DFT results

compound, space group, system, theory, result
Ca2ZnBr6, Cm, temperature: 300, "Boltzmann equation in PET-MAD, on a structure that the potential relaxed and DFT didn't", "MLIP-BTE fraction of phonon thermal conductivity arising from intermode tunneling at 300 K 16 %; four-phonon scattering fraction for heat-carrying phonons at 300 K (BTE, MLIP) 15 %; κ-weighted median phonon MFP (MLIP, BTE, 300 K) 13.9 nm"
LiMgScBr6, P-31c, temperature: 300, "Boltzmann equation in PET-MAD, on a structure that the potential relaxed and DFT didn't", "MLIP-BTE fraction of phonon thermal conductivity arising from intermode tunneling at 300 K 23 %; four-phonon scattering fraction for heat-carrying phonons at 300 K (BTE, MLIP) 9 %; κ-weighted median phonon MFP (MLIP, BTE, 300 K) 12.2 nm"
CsCu3TiTe4, P2_1/m, temperature: 300, "Boltzmann equation in PET-MAD, on a structure that the potential relaxed and DFT didn't", "MLIP-BTE fraction of phonon thermal conductivity arising from intermode tunneling at 300 K 21 %; four-phonon scattering fraction for heat-carrying phonons at 300 K (BTE, MLIP) 16 %; κ-weighted median phonon MFP (MLIP, BTE, 300 K) 11.6 nm"
BaBrCl, Amm2, temperature: 300, "Boltzmann equation in PET-MAD, on a structure that the potential relaxed and DFT didn't", "MLIP-BTE fraction of phonon thermal conductivity arising from intermode tunneling at 300 K 31 %; four-phonon scattering fraction for heat-carrying phonons at 300 K (BTE, MLIP) 18 %; κ-weighted median phonon MFP (MLIP, BTE, 300 K) 6.4 nm"
CdPdF4, I4/mcm, temperature: 300, "Boltzmann equation in PET-MAD, on a structure that the potential relaxed and DFT didn't", "MLIP-BTE fraction of phonon thermal conductivity arising from intermode tunneling at 300 K 10 %; four-phonon scattering fraction for heat-carrying phonons at 300 K (BTE, MLIP) 8 %; κ-weighted median phonon MFP (MLIP, BTE, 300 K) 16.8 nm"
CuTaO3, R-3c, temperature: 300, "Boltzmann equation in PET-MAD, on a structure that the potential relaxed and DFT didn't", "MLIP-BTE fraction of phonon thermal conductivity arising from intermode tunneling at 300 K 14 %; four-phonon scattering fraction for heat-carrying phonons at 300 K (BTE, MLIP) 16 %; κ-weighted median phonon MFP (MLIP, BTE, 300 K) 5.6 nm"
SrU2O7, R-3m, temperature: 300, "Boltzmann equation in PET-OMat, on a structure that the potential relaxed and DFT didn't", "MLIP-BTE fraction of phonon thermal conductivity arising from intermode tunneling at 300 K 18 %; four-phonon scattering fraction for heat-carrying phonons at 300 K (BTE, MLIP) 7 %; κ-weighted median phonon MFP (MLIP, BTE, 300 K) 8.0 nm"
SrHgO2, R-3m, temperature: 300, "Boltzmann equation in PET-MAD, on a structure that the potential relaxed and DFT didn't", "MLIP-BTE fraction of phonon thermal conductivity arising from intermode tunneling at 300 K 1 %; four-phonon scattering fraction for heat-carrying phonons at 300 K (BTE, MLIP) 7 %; κ-weighted median phonon MFP (MLIP, BTE, 300 K) 80.9 nm"
Lu2O2S, P-3m1, temperature: 300, "Boltzmann equation in PET-MAD, on a structure that the potential relaxed and DFT didn't", "MLIP-BTE fraction of phonon thermal conductivity arising from intermode tunneling at 300 K 1 %; four-phonon scattering fraction for heat-carrying phonons at 300 K (BTE, MLIP) 5 %; κ-weighted median phonon MFP (MLIP, BTE, 300 K) 56.0 nm"
CsNa2Ag3Sb2, R-3m, temperature: 300, "Boltzmann equation in PET-MAD, on a structure that the potential relaxed and DFT didn't", "MLIP-BTE fraction of phonon thermal conductivity arising from intermode tunneling at 300 K 18 %; four-phonon scattering fraction for heat-carrying phonons at 300 K (BTE, MLIP) 15 %; κ-weighted median phonon MFP (MLIP, BTE, 300 K) 8.6 nm"
CsZn2Sb2, C2/m, temperature: 300, "Boltzmann equation in PET-MAD, on a structure that the potential relaxed and DFT didn't", "MLIP-BTE fraction of phonon thermal conductivity arising from intermode tunneling at 300 K 14 %; four-phonon scattering fraction for heat-carrying phonons at 300 K (BTE, MLIP) 17 %; κ-weighted median phonon MFP (MLIP, BTE, 300 K) 7.2 nm"
CaZr2I4Cl2, P-3m1, temperature: 300, "Boltzmann equation in PET-MAD, on a structure that the potential relaxed and DFT didn't", "MLIP-BTE fraction of phonon thermal conductivity arising from intermode tunneling at 300 K 1 %; four-phonon scattering fraction for heat-carrying phonons at 300 K (BTE, MLIP) 7 %; κ-weighted median phonon MFP (MLIP, BTE, 300 K) 53.1 nm"
ScVO4, I4_1/amd, temperature: 300, "Boltzmann equation in PET-MAD, on a structure that the potential relaxed and DFT didn't", "MLIP-BTE fraction of phonon thermal conductivity arising from intermode tunneling at 300 K 19 %; four-phonon scattering fraction for heat-carrying phonons at 300 K (BTE, MLIP) 14 %; κ-weighted median phonon MFP (MLIP, BTE, 300 K) 3.4 nm; a-axis lattice thermal conductivity at 300 K (BTE, machine-learned potential) 3.65 W/m·K; MLIP-BTE κl ∥ b at 300 K 3.65 W/m·K; κL,c(300 K) from MLIP + phonon BTE 4.51 W/m·K"
Na3AgSn2O6, C2/m, temperature: 300, "Boltzmann equation in PET-MAD, on a structure that the potential relaxed and DFT didn't", "MLIP-BTE fraction of phonon thermal conductivity arising from intermode tunneling at 300 K 16 %; four-phonon scattering fraction for heat-carrying phonons at 300 K (BTE, MLIP) 18 %; κ-weighted median phonon MFP (MLIP, BTE, 300 K) 8.7 nm"
RbAgO, I4/mmm, temperature: 300, "Boltzmann equation in PET-MAD, on a structure that the potential relaxed and DFT didn't", "MLIP-BTE fraction of phonon thermal conductivity arising from intermode tunneling at 300 K 9 %; four-phonon scattering fraction for heat-carrying phonons at 300 K (BTE, MLIP) 10 %; κ-weighted median phonon MFP (MLIP, BTE, 300 K) 16.8 nm"
LiCaAs, P-6m2, "temperature: 300, grain: 50", "Boltzmann equation in PET-MAD, on a structure that the potential relaxed and DFT didn't", "MLIP-BTE fraction of phonon thermal conductivity arising from intermode tunneling at 300 K 2 %; four-phonon scattering fraction for heat-carrying phonons at 300 K (BTE, MLIP) 15 %; κ-weighted median phonon MFP (MLIP, BTE, 300 K) 10.9 nm; mean phonon thermal conductivity κph at 300 K and 50 nm grain size from the Boltzmann transport equation with a machine-learned interatomic potential 2.33 W/m·K"
Li3Y2Co9O18, C2/m, temperature: 300, "Boltzmann equation in PET-MAD, on a structure that the potential relaxed and DFT didn't", "MLIP-BTE fraction of phonon thermal conductivity arising from intermode tunneling at 300 K 5 %; four-phonon scattering fraction for heat-carrying phonons at 300 K (BTE, MLIP) 8 %; κ-weighted median phonon MFP (MLIP, BTE, 300 K) 21.4 nm"
Na2BaGeTe4, I-42d, temperature: 300, "Boltzmann equation in PET-MAD, on a structure that the potential relaxed and DFT didn't", "MLIP-BTE fraction of phonon thermal conductivity arising from intermode tunneling at 300 K 22 %; four-phonon scattering fraction for heat-carrying phonons at 300 K (BTE, MLIP) 10 %; κ-weighted median phonon MFP (MLIP, BTE, 300 K) 11.3 nm"
Li2B2Se5, C2/c, temperature: 300, "Boltzmann equation in PET-MAD, on a structure that the potential relaxed and DFT didn't", "MLIP-BTE fraction of phonon thermal conductivity arising from intermode tunneling at 300 K 4 %; four-phonon scattering fraction for heat-carrying phonons at 300 K (BTE, MLIP) 11 %; κ-weighted median phonon MFP (MLIP, BTE, 300 K) 81.8 nm"
CaBrCl, Pmn2_1, temperature: 300, "Boltzmann equation in PET-MAD, on a structure that the potential relaxed and DFT didn't", "MLIP-BTE fraction of phonon thermal conductivity arising from intermode tunneling at 300 K 11 %; four-phonon scattering fraction for heat-carrying phonons at 300 K (BTE, MLIP) 22 %; κ-weighted median phonon MFP (MLIP, BTE, 300 K) 6.4 nm"
Ba2SrGeO, Pnma, temperature: 300, "Boltzmann equation in PET-MAD, on a structure that the potential relaxed and DFT didn't", "MLIP-BTE fraction of phonon thermal conductivity arising from intermode tunneling at 300 K 19 %; four-phonon scattering fraction for heat-carrying phonons at 300 K (BTE, MLIP) 8 %; κ-weighted median phonon MFP (MLIP, BTE, 300 K) 10.4 nm"
ordered K2.5Na2.5GaO4, Pmc2_1, temperature: 300, "Boltzmann equation in PET-MAD, on a structure that the potential relaxed and DFT didn't", "MLIP-BTE fraction of phonon thermal conductivity arising from intermode tunneling at 300 K 56 %; four-phonon scattering fraction for heat-carrying phonons at 300 K (BTE, MLIP) 12 %; κ-weighted median phonon MFP (MLIP, BTE, 300 K) 2.8 nm"
Li2BeGeO4, Pmn2_1, temperature: 300, "Boltzmann equation in PET-MAD, on a structure that the potential relaxed and DFT didn't", "MLIP-BTE fraction of phonon thermal conductivity arising from intermode tunneling at 300 K 1 %; four-phonon scattering fraction for heat-carrying phonons at 300 K (BTE, MLIP) 3 %; κ-weighted median phonon MFP (MLIP, BTE, 300 K) 75.9 nm"
CaCrO4, I4_1/amd, temperature: 300, "Boltzmann equation in PET-MAD, on a structure that the potential relaxed and DFT didn't", "MLIP-BTE fraction of phonon thermal conductivity arising from intermode tunneling at 300 K 8 %; four-phonon scattering fraction for heat-carrying phonons at 300 K (BTE, MLIP) 17 %; κ-weighted median phonon MFP (MLIP, BTE, 300 K) 16.3 nm"